DFT results

the insertion of SiCl2 into H3Si-SnH3; CCSD(T) at the basis limit; energy of the insertion transition state relative to the free reactants: 59.07 kJ/mol; reaction energy ΔE: -141.69 kJ/mol; ΔE_ST of the inserting species: 229.32 kJ/mol
H₃Ge–Cl bond insertion by SiHCl; OrbMol (a learned potential, on PBE0 structures); energy of the insertion transition state relative to the free reactants: -0.74 kJ/mol; reaction energy ΔE: -213.84 kJ/mol